r²SCAN+rVV10 gives the band of the rock of SiH2 bonded to Ge and Si (mixed with the rock of SiH3 bonded to Si; one mode per cell) at the reacting site after the step Si2H6(g) → Si2H5* + H* (at two bonded surface atoms (bare Ge and bare Ge)) on Si(110) covered with hydrogen except at the reacting site (lateral cell size 1.3 nm²) (remark: the product may have lower forms; less sure, as it couples to atoms that were held) a contribution of the assigned motion to the band of 64 %. PBEsol + Boltzmann transport predicts that fluorite AuAl2(110) roughened by a half-monolayer strip of its own atoms between two straight steps (terrace width of about 12.0 Å, 102 Å² surface unit cell) (remark: the same calculation in r2SCAN missed its lab check on pure metals; the bare face reconstructs in this cell) has a diffusivity of surface scattering, 1 - p (0 if perfectly specular) of 0.480, an excess resistivity × film thickness per surface, thick-film limit, mean over current directions of 8.43 μΩ cm nm, a thick-film resistivity increase times thickness per surface for current along [1-10], parallel to the steps of 6.40 μΩ cm nm and a (ρ − ρ_bulk)·t per surface of a thick film (current along [001], ⊥ steps) of 10.50 μΩ cm nm. r²SCAN ΔSCF predicts that the complex formed by Ga replacing Zn and Mg replacing Zn in ZnO (charge +1, atom: O with 1 Ga at 1.88 Å, 1 Mg at 2.00 Å and 2 Zn at 2.03 Å, 1.9 Å from the defect) (remark: such values missed their lab check) has an O 1s binding energy shift with respect to the pristine bulk of 1.04 eV, an initial-state contribution to the O 1s core-level shift relative to the perfect crystal of 0.82 eV and a final-state relaxation contribution to the O 1s BE shift from the perfect-lattice value of 0.22 eV. harmonic transition-state theory on r²SCAN+rVV10//rev-vdW-DF2 predicts that the reaction SiCl3* → SiCl2* + Cl* on Si-terminated Mo5Si3(110) (remark: the same calculation in rev-vdW-DF2 missed its lab check on barriers) has a base-10 logarithm of the forward reaction rate constant in s⁻¹ at 200 °C of 9.4, a base-10 logarithm of the forward reaction rate constant in s⁻¹ at 300 °C of 10.0, a base-10 logarithm of the forward reaction rate constant in s⁻¹ at 400 °C of 10.5 and a log10 of the reverse reaction rate per site in s⁻¹ at unit coverages and 300 °C of 2.3. PBEsol predicts that the Σ3 (110)/(114)[1-10] asymmetric tilt grain boundary in rock-salt HfN (remark: not checked against measurements; a lower structure may exist; the cut leaves faces that lie above the crystal's plain ones) has a work of separation of the interface of 4.43 J/m2. scalar-relativistic CCSD(T) predicts that an isolated system of one neutral carbon atom and one neutral iron atom (head-on impact, CM-frame energies, lowest electronic state obtained) (remark: not checked against measurements) has a distance of closest approach r_0 at E = 1000 eV of 0.3349 angstrom and a distance of closest approach r_0 at E = 3000 eV of 0.2075 angstrom. r²SCAN ΔSCF gives an In atom (with a share of the trapped electrons; neighbours O at 2.10, 2.15, 2.15 and 2.18 Å; nearest metal In at 2.91 Å; 1.9 Å from the defect) at an O vacancy (charge 0; the missing O was bonded to 4 In; nearest metals In at 1.9 Å, In at 2.2 Å, In at 2.6 Å, In at 2.7 Å and Zn at 3.2 Å) in a-InGaZnO (In:Ga:Zn = 2:1:1) (remark: not checked against measurements; a learned potential made the glass) an In 3d core-level shift (CLS) from the mean In binding energy in the pristine film of -0.41 eV. r²SCAN+rVV10 predicts that monoclinic Hf0.5Zr0.5O2, space group P21/c, doped with manganese (3.12% of cation sites) and containing 1.56% compensating oxygen vacancies (unstressed, disorder represented by a single Zr16Hf15MnO63 quasirandom cell) (remark: not checked against measurements) has a direction-averaged optical permittivity of 4.72. PBEsol + Kubo-Greenwood predicts that randomly distributed substitutional Ni on Al sites in Ni2Al3 in P-3m1 (mean over directions with stationary atoms, defect-to-lattice-site ratio 12.0:100, or 20% of the aluminum positions) (remark: not checked against measurements) has a ρ_res of 65.0 uOhm cm and a concentration-normalised residual resistivity of the defects of 5.4 μΩ cm per % of sites. r²SCAN on r²SCAN+rVV10 geometries predicts that a Si atom (in C6H18N3Si; bonded to 3 N, and to O of the surface) of reacted SiH(NMe2)3 (split into C6H18N3Si (on O) and H (on Ru)) on Ru(0001)-(2×2) with 0.25 ML of O in hcp sites (adsorbate coverage of 0.99 per nm²) (remark: other products may be lower) has a ground-state QTAIM charge of Si of 3.11 e, a Bader atomic charge q(Si) in the core-hole final state, hole charge counted of 3.13 e and an increase in the adsorbate's Bader electron population with the core hole (an overestimate of the charge transfer) of 0.54. DD-r²SCAN gives an oxygen–zinc divacancy in InGaZnO4 in P2/m (cation-ordered structure, O site coordinated by 2 Ga + 2 Zn (mean distance 1.99 Å), total magnetic moment 1 μB for q = +1 and 0 μB for q = 0) (remark: one charge is never the lowest (negative U); the carrier changes its orbital on the way; from an extrapolated curve; such barriers missed their lab check, and real ones can be far lower) a hole capture barrier E_b (classical, CCD, initial charge state q = 0) of 0.01 eV. scalar-relativistic ωB97M-V predicts that an isolated system of one neutral nitrogen atom and one neutral bismuth atom (head-on impact, CM-frame energies, lowest electronic state obtained) (remark: not checked against measurements; lacks spin-orbit coupling, which matters here) has a distance of closest approach r_0 at E = 1 eV of 1.552 angstrom, a distance of closest approach r_0 at E = 3 eV of 1.494 angstrom, a distance of closest approach r_0 at E = 10 eV of 1.368 angstrom, a distance of closest approach r_0 at E = 30 eV of 1.191 angstrom, a distance of closest approach r_0 at E = 100 eV of 0.944 angstrom and a distance of closest approach r_0 at E = 300 eV of 0.711 angstrom. CCSD(T)//ωB97X-D3(BJ) predicts that gaseous InH2(NH2) (name: amidodihydridoindium) (remark: not checked against measurements) has a first vertical ionization energy of 9.28 eV, an adiabatic ionization energy of 8.63 eV, an adiabatic electron affinity EA_ad of 0.33 eV and a vertical detachment energy of the anion of 1.01 eV. r²SCAN-D4//ωB97X-D3(BJ) gives F-atom loss on electron ionization of gaseous CF3OCHF2 (products: CF3OCHF⁺ + F + 2 e⁻) (parent molecule: difluoromethyl trifluoromethyl ether) a 0 K thermochemical threshold energy of 13.05 eV. PBE0-D3(BJ) gives the gas-phase reaction SnCl3(OtBu) → SnCl2(OtBu) + Cl a d_reactant(Sn-Cl), leaving ligand of 2.307 angstrom, a cumulative Wiberg-Mayer bond order of the leaving ligand to the remaining fragment of 0.81, an inverse compliance constant of the breaking bond of 232 N/m, a net Bader charge on the leaving group in the reactant of -0.55 e and an electronic dissociation energy with fragments kept at their geometries in the reactant of 359 kJ mol⁻¹. B2GP-PLYP-D3(BJ)//ωB97X-D3(BJ) gives the gas-phase ion-pair formation e⁻ + Co(EtCp)H → CoH⁺ + EtCp⁻ + e⁻ (remark: not checked against measurements) a 0 K thermochemical threshold energy of 9.46 eV. r²SCAN predicts that antipolar orthorhombic ZrO2 (Pbca) with 12.5 cat.% Al, 6.25 cat.% Ti and charge-compensating oxygen vacancies (3.12% of O sites) (unstressed, disorder represented by a single Zr26Al4Ti2O62 quasirandom cell) (remark: not checked against measurements) has a ΔE relative to the polar Pca2_1 phase of 25.7 meV per formula unit. PBE0-D3(BJ)/SMD//B3LYP-D4 with no outer waters predicts that [RuF(OH)3(H2O)2](aq) + HF(aq) = [RuF2(OH)2(H2O)2](aq) + H2O (remark: not checked against measurements, and ωB97M-V/SMD's mean absolute error on binding constants is 8.1 log units) has a log K at 25 °C of 4.0. r²SCAN+rVV10 gives hydroxylated β-Ga2O3(010), with 5.8 terminal OH and 5.8 bridging OH per nm² (lateral cell area of 1.37 nm²) a VBM of the upper half of the slab vs. vacuum of -6.92 eV and a conduction band edge of the slab's upper half on the absolute (vacuum) scale of -3.46 eV. optB88-vdW//rev-vdW-DF2 gives the reaction AlHBr2* → AlBr2* + H* on W(110) (remark: this method puts whole depositions too far uphill; a bond is so stretched that an adsorbate may be little more than its pieces) a reaction energy with each species adsorbed separately of -0.33 eV. PBE0-D3(BJ)//ωB97X-D3(BJ) predicts that the gas-phase dissociative ionization e⁻ + MgMe2 → MgMe + CH3⁺ + 2 e⁻ (remark: not checked against measurements) has a 0 K thermochemical threshold energy of 12.55 eV. r²SCAN+rVV10 gives an unsupported (010) nanosheet comprising 6 cationic layers of m-HfO2 (P21/c) (HF uptake: 1 per 26 Å² per face) (remark: not checked against measurements; sensitive to the arrangement of H; the k-mesh can miss a band edge) an ionization energy averaged over both surfaces of 7.88 eV, a mean electron affinity of the two faces of 3.15 eV and a calculated E_gap (counting any surface states) of 4.7 eV. r²SCAN gives the complex formed by the H interstitial and an O self-interstitial in cubic Y2O3 (defect charge of -1) a q_Bader(Y) for one atom 4.6 Å from the defect center of 2.19 e, a q_Bader(Y) for one atom 4.7 Å from the defect center of 2.20 e and a q_Bader(Y) for one atom 4.8 Å from the defect center of 2.20 e. r²SCAN+rVV10 gives Hf-substituted wurtzite Al0.75Sc0.25N (cation-site fraction 6.25%) with compensating cation vacancies (cation-site fraction 2.08%) (0 GPa, one Al32Sc12Hf3N48 quasirandom supercell, spatially uniform +P to −P switching through P6_3/mmc) a cell volume per cation at the saddle point of 21.94 Å^3, a c/a ratio at the transition state of 1.282 and a calculated E_gap (at the transition state) of 2.2 eV.